First-principles data

amorphous indium gallium zinc oxide with an atomic ratio of In:Ga:Zn = 2:3:1, O atom (bonded to 1 In, 2 Ga and 1 Zn; 2.55 Å from the defect) at an O vacancy (charge 0; the missing O was bonded to 1 In and 2 Ga; nearest metals Ga at 1.5 Å, In at 1.9 Å, Ga at 2.4 Å, Ga at 3.3 Å and Ga at 3.7 Å)
functional: HSE06 on r2SCAN geometries
remark: such values missed their lab check; a learned potential made the glass
C_Q (e²qQ/h) of ¹⁷O: -2.15 MHz

amorphous indium gallium zinc oxide with an atomic ratio of In:Ga:Zn = 3:1:1, O atom (bonded to 2 In and 1 Zn; 2.83 Å from the defect) at interstitial H (charge +1; as a hydroxyl; nearest metals In at 2.5 Å, Ga at 2.6 Å, Zn at 2.6 Å, In at 2.6 Å and In at 2.7 Å)
functional: HSE06 on r2SCAN geometries
remark: such values missed their lab check; a learned potential made the glass
C_Q (e²qQ/h) of ¹⁷O: 4.58 MHz

non-crystalline In-Ga oxide of metal composition In:Ga = 1:5, O atom (bonded to 3 Ga; 3.23 Å from the defect) at an O vacancy holding one H (charge +1; as H on metal; the missing O was bonded to 1 In and 2 Ga; nearest metals Ga at 1.7 Å, In at 2.2 Å, Ga at 2.8 Å, Ga at 3.0 Å and Ga at 3.3 Å)
functional: LAK on r2SCAN geometries
remark: such values missed their lab check; a learned potential made the glass; includes a lasting rearrangement of the glass
C_Q (e²qQ/h) of ¹⁷O: 5.79 MHz

amorphous indium gallium zinc oxide with an atomic ratio of In:Ga:Zn = 2:1:3, O atom (bonded to 4 Zn; 3.68 Å from the defect) at an O vacancy holding two H (charge +2; as one H on metal and a hydroxyl; the missing O was bonded to 4 In; nearest metals In at 2.2 Å, In at 2.2 Å, In at 2.5 Å, Zn at 3.0 Å and In at 3.1 Å)
functional: HSE06 on r2SCAN geometries
remark: such values missed their lab check; a learned potential made the glass; includes a lasting rearrangement of the glass
C_Q (e²qQ/h) of ¹⁷O: 2.90 MHz

amorphous indium gallium zinc oxide with an atomic ratio of In:Ga:Zn = 1:3:6, O atom (bonded to 2 Ga and 1 Zn; 3.10 Å from the defect) at an O vacancy holding one H (charge -1; as H on metal; the missing O was bonded to 1 Ga and 3 Zn; nearest metals Zn at 1.5 Å, Ga at 1.7 Å, Zn at 2.0 Å, Zn at 2.3 Å and Ga at 3.4 Å)
functional: LAK on r2SCAN geometries
remark: such values missed their lab check; a learned potential made the glass; metals trap two of the electrons, and in HSE06 such forms are almost never as stable as charge +1; the sign means little, as η is near 1
C_Q (e²qQ/h) of ¹⁷O: 4.02 MHz

amorphous indium gallium zinc oxide with an atomic ratio of In:Ga:Zn = 1:3:2, O atom (of a hydroxyl; neighbours Ga at 1.95 Å (which has 4 O), Zn at 2.00 Å (5 O), Zn at 2.22 Å (4 O); H at 1.003 Å; 1.0 Å from the defect) at interstitial H (charge +1; as a hydroxyl; nearest metals Ga at 2.3 Å, Zn at 2.4 Å, Zn at 2.5 Å, Zn at 2.7 Å and Ga at 2.9 Å)
functional: HSE06 on r2SCAN geometries
remark: such values missed their lab check; a learned potential made the glass; includes a lasting rearrangement of the glass; the sign means little, as η is near 1
C_Q (e²qQ/h) of ¹⁷O: -3.52 MHz
electric field gradient asymmetry parameter: 0.90

amorphous In-Ga-Zn oxide (In:Ga:Zn = 4:2:3), O atom (bonded to 1 In, 1 Ga and 1 Zn; 3.58 Å from the defect) at an O vacancy holding one H (charge -1; as H on metal; the missing O was bonded to 2 In and 2 Zn; nearest metals In at 1.7 Å, In at 2.1 Å, Zn at 2.3 Å, Zn at 2.3 Å and In at 3.2 Å)
functional: HSE06 on r2SCAN geometries
remark: such values missed their lab check; a learned potential made the glass; metals trap two of the electrons, and in HSE06 such forms are almost never as stable as charge +1
C_Q (e²qQ/h) of ¹⁷O: 5.23 MHz

non-crystalline In-Ga oxide of metal composition In:Ga = 2:1, O atom (bonded to 3 In and 1 Ga at 1.91 to 2.47 Å), defect-free quenched configuration #6
functional: r2SCAN with semicore states
remark: such values missed their lab check; a learned potential made the glass
C_Q (e²qQ/h) of ¹⁷O: 2.07 MHz

non-crystalline In-Zn oxide of metal composition In:Zn = 5:1, O atom (bonded to 3 In and 1 Zn at 2.01 to 2.22 Å), defect-free quenched configuration #7
functional: LAK on r2SCAN geometries
remark: such values missed their lab check; a learned potential made the glass
C_Q (e²qQ/h) of ¹⁷O: -1.78 MHz

non-crystalline In-Zn oxide of metal composition In:Zn = 1:3, O atom (bonded to 1 In and 2 Zn; to 1 In and 3 Zn without the defect; 2.97 Å from the defect) at interstitial H (charge -1; as H on metal; nearest metals Zn at 1.6 Å, Zn at 1.7 Å, Zn at 2.0 Å, Zn at 2.6 Å and Zn at 3.4 Å)
functional: r2SCAN
remark: such values missed their lab check; a learned potential made the glass; usually not the lowest form at this charge; the sign means little, as η is near 1
C_Q (e²qQ/h) of ¹⁷O: -2.41 MHz
electric field gradient asymmetry parameter: 0.92

amorphous Ga-Zn oxide (Ga:Zn = 1:1), O atom (bonded to 1 Ga and 3 Zn; 2.93 Å from the defect) at interstitial H (charge -1; as H on metal; nearest metals Zn at 1.6 Å, Ga at 1.8 Å, Zn at 2.4 Å, Ga at 3.0 Å and Zn at 3.1 Å)
functional: LAK on r2SCAN geometries
remark: such values missed their lab check; a learned potential made the glass; usually not the lowest form at this charge
C_Q (e²qQ/h) of ¹⁷O: -2.58 MHz

amorphous indium gallium zinc oxide with an atomic ratio of In:Ga:Zn = 1:4:1, O atom (bonded to 1 In and 3 Ga at 1.88 to 2.45 Å), defect-free quenched configuration #7
functional: r2SCAN with semicore states
remark: such values missed their lab check; a learned potential made the glass
C_Q (e²qQ/h) of ¹⁷O: -3.33 MHz

amorphous In-Ga oxide (In:Ga = 3:1), O atom (bonded to 1 In and 2 Ga at 1.83 to 2.16 Å), defect-free, quenched sample 7
functional: LAK on r2SCAN geometries
remark: such values missed their lab check; a learned potential made the glass
C_Q (e²qQ/h) of ¹⁷O: -4.00 MHz

amorphous InGaZnO4 (cooled at 270 K/ps), O atom (bonded to 2 In and 2 Zn; 3.89 Å from the defect) at two interstitial H from a split H2 (charge 0; as one H on metal and a hydroxyl; the metals nearest to either H are Zn at 1.7 Å, In at 2.1 Å, Zn at 2.5 Å, Zn at 2.5 Å and In at 2.7 Å)
functional: r2SCAN
remark: such values missed their lab check; a learned potential made the glass
C_Q (e²qQ/h) of ¹⁷O: 4.01 MHz
electric field gradient asymmetry parameter: 0.44

amorphous In-Ga oxide (In:Ga = 1:2), O atom (bonded to 1 In and 3 Ga; to 1 In and 2 Ga without the defect; 2.50 Å from the defect) at an O vacancy holding one H (charge +1; as H on metal; the missing O was bonded to 3 Ga; nearest metals Ga at 1.7 Å, Ga at 1.9 Å, Ga at 2.2 Å, In at 3.2 Å and Ga at 3.7 Å)
functional: r2SCAN
remark: such values missed their lab check; a learned potential made the glass; includes a lasting rearrangement of the glass
C_Q (e²qQ/h) of ¹⁷O: 2.04 MHz
electric field gradient asymmetry parameter: 0.81

amorphous indium gallium zinc oxide with an atomic ratio of In:Ga:Zn = 3:2:1, O atom (bonded to 1 In, 1 Ga and 1 Zn; 3.31 Å from the defect) at interstitial H (charge -1; as H on metal; nearest metals Zn at 1.7 Å, In at 2.0 Å, Ga at 3.0 Å, In at 3.3 Å and Zn at 3.4 Å)
functional: LAK on r2SCAN geometries
remark: such values missed their lab check; a learned potential made the glass; usually not the lowest form at this charge; includes a lasting rearrangement of the glass
C_Q (e²qQ/h) of ¹⁷O: 5.02 MHz

non-crystalline Ga-Zn oxide of metal composition Ga:Zn = 5:1, O atom (bonded to 3 Ga; 1.56 Å from the defect) at interstitial H (charge +1; as a hydroxyl; nearest metals Ga at 2.4 Å, Zn at 2.5 Å, Zn at 2.5 Å, Ga at 2.6 Å and Ga at 2.8 Å)
functional: LAK on r2SCAN geometries
remark: such values missed their lab check; a learned potential made the glass; the sign means little, as η is near 1
C_Q (e²qQ/h) of ¹⁷O: -3.57 MHz

amorphous indium gallium zinc oxide with an atomic ratio of In:Ga:Zn = 2:1:2, O atom (bonded to 3 In and 1 Zn; 3.72 Å from the defect) at an O vacancy holding one H (charge +1; as H on metal; the missing O was bonded to 3 In and 1 Zn; nearest metals In at 1.8 Å, Zn at 2.0 Å, In at 2.2 Å, Ga at 3.5 Å and Zn at 3.7 Å)
functional: LAK on r2SCAN geometries
remark: such values missed their lab check; a learned potential made the glass; includes a lasting rearrangement of the glass; the sign means little, as η is near 1
C_Q (e²qQ/h) of ¹⁷O: -1.38 MHz

amorphous In-Zn oxide (In:Zn = 2:1), O atom (of a hydroxyl; neighbours Zn at 2.13 Å (which has 5 O), In at 2.17 Å (6 O), In at 2.27 Å (6 O); H at 0.978 Å; 0.98 Å from the defect) at interstitial H (charge +1; as a hydroxyl; nearest metals Zn at 2.4 Å, In at 2.5 Å, Zn at 2.5 Å, In at 2.9 Å and Zn at 3.1 Å)
functional: HSE06 on r2SCAN geometries
remark: such values missed their lab check; a learned potential made the glass
C_Q (e²qQ/h) of ¹⁷O: -5.50 MHz
electric field gradient asymmetry parameter: 0.76

non-crystalline Ga-Zn oxide of metal composition Ga:Zn = 1:2, O atom (bonded to 2 Ga and 2 Zn at 1.86 to 2.17 Å), defect-free quenched configuration #3
functional: LAK on r2SCAN geometries
remark: such values missed their lab check; a learned potential made the glass
C_Q (e²qQ/h) of ¹⁷O: -2.85 MHz

amorphous indium gallium zinc oxide with an atomic ratio of In:Ga:Zn = 3:1:2, O atom (bonded to 1 In, 1 Ga and 1 Zn; 2.95 Å from the defect) at an O vacancy (charge 0; the missing O was bonded to 3 In and 1 Ga; nearest metals In at 1.5 Å, Ga at 1.8 Å, In at 2.3 Å, In at 2.4 Å and Zn at 3.0 Å)
functional: HSE06 on r2SCAN geometries
remark: such values missed their lab check; a learned potential made the glass; it may ionize in a larger cell
C_Q (e²qQ/h) of ¹⁷O: 6.05 MHz

amorphous In-Ga-Zn oxide (In:Ga:Zn = 4:1:1), O atom (bonded to 3 In; to 4 In without the defect; 3.34 Å from the defect) at two interstitial H from a split H2 (charge 0; as one H on metal and a hydroxyl; the metals nearest to either H are In at 1.8 Å, In at 2.6 Å, In at 2.6 Å, In at 2.6 Å and In at 2.7 Å)
functional: LAK on r2SCAN geometries
remark: such values missed their lab check; a learned potential made the glass
C_Q (e²qQ/h) of ¹⁷O: 2.23 MHz

non-crystalline In-Ga oxide of metal composition In:Ga = 1:1, O atom (bonded to 3 In and 1 Ga at 1.86 to 2.35 Å), defect-free quenched configuration #8
functional: r2SCAN with semicore states
remark: such values missed their lab check; a learned potential made the glass; the sign means little, as η is near 1
C_Q (e²qQ/h) of ¹⁷O: 2.03 MHz

non-crystalline In-Zn oxide of metal composition In:Zn = 1:2, O atom (bonded to 1 In and 3 Zn; 2.83 Å from the defect) at an O vacancy holding one H (charge -1; as H on metal; the missing O was bonded to 3 In and 1 Zn; nearest metals In at 2.2 Å, In at 2.2 Å, Zn at 2.3 Å, In at 2.3 Å and In at 3.1 Å)
functional: HSE06 on r2SCAN geometries
remark: such values missed their lab check; a learned potential made the glass; it may ionize in a larger cell; metals trap two of the electrons, and in HSE06 such forms are almost never as stable as charge +1
C_Q (e²qQ/h) of ¹⁷O: 1.29 MHz